First-principles data

Ti4Ca3SrO12 [#6] by DFT (r2SCAN) => elastic constant (C11) 281 GPa, elastic constant (C12) 111 GPa, elastic constant (C13) 95.5 GPa, elastic constant (C22) 274 GPa, elastic constant (C23) 109 GPa, elastic constant (C33) 268 GPa